Calculated properties

Compound	Symmetry	Method	Remark	Result
PdCu7	Pmm2	PET-OMAD-S (machine-learned potential)	-	isotropic shear modulus μ (Hill approximation) 52.09 GPa; VRH-averaged elastic modulus E 140.9 GPa
Co3Au5	P4mm, tetragonal	PET-OMat-S (machine-learned potential)	-	isotropic shear modulus μ (Hill approximation) 27.26 GPa; VRH-averaged elastic modulus E 76.88 GPa; elastic constant C11 190.3 GPa; elastic constant C12 112.2 GPa; elastic constant C13 131.7 GPa; elastic constant C33 153.4 GPa
NaAsSe2	R-3m, rhombohedral	SevenNet-l3i5+D3(BJ) (machine-learned potential)	-	isotropic shear modulus μ (Hill approximation) 22.76 GPa; VRH-averaged elastic modulus E 58.53 GPa; elastic constant C11 87.91 GPa; elastic constant C12 31.49 GPa; elastic constant C13 27.67 GPa; elastic constant C33 64.95 GPa
ReNi4	I4/m, tetragonal	MACE-MPA-0 (machine-learned potential)	-	isotropic shear modulus μ (Hill approximation) 123.7 GPa; VRH-averaged elastic modulus E 319.4 GPa; elastic constant C11 377.0 GPa; elastic constant C12 178.6 GPa; elastic constant C13 202.3 GPa; elastic constant C33 380.6 GPa
MgAl2S2Se2	R-3m, rhombohedral	MACE-MPA-0+D3(BJ) (machine-learned potential)	-	isotropic shear modulus μ (Hill approximation) 24.66 GPa; VRH-averaged elastic modulus E 63.83 GPa; elastic constant C11 96.36 GPa; elastic constant C12 37.60 GPa; elastic constant C13 24.61 GPa; elastic constant C33 98.97 GPa
Ga2AlSbAs2	Cm	PET-OMat-S (machine-learned potential)	-	isotropic shear modulus μ (Hill approximation) 35.12 GPa; VRH-averaged elastic modulus E 87.04 GPa; polycrystalline Poisson's ratio ν (Hill average) 0.239; Vickers hardness predicted by an empirical model 5.303 GPa; longitudinal wave velocity of the polycrystalline aggregate 4.659 km s⁻¹; transverse elastic wave velocity in the polycrystal 2.728 km s⁻¹
AgFeMnO4	Imma, orthorhombic	PET-OMat-S (machine-learned potential)	not the ground state	isotropic shear modulus μ (Hill approximation) 38.79 GPa; VRH-averaged elastic modulus E 106.0 GPa; polycrystalline Poisson's ratio ν (Hill average) 0.367; longitudinal wave velocity of the polycrystalline aggregate 5.745 km s⁻¹; transverse elastic wave velocity in the polycrystal 2.633 km s⁻¹; elastic-constant Debye temperature TD 386.0 K
rock-salt LaS	-	SevenNet-l3i5 (machine-learned potential)	-	isotropic shear modulus μ (Hill approximation) 29.59 GPa; VRH-averaged elastic modulus E 79.40 GPa; elastic constant C11 183.7 GPa; elastic constant C12 33.28 GPa; elastic constant C44 13.97 GPa; polycrystalline Poisson's ratio ν (Hill average) 0.341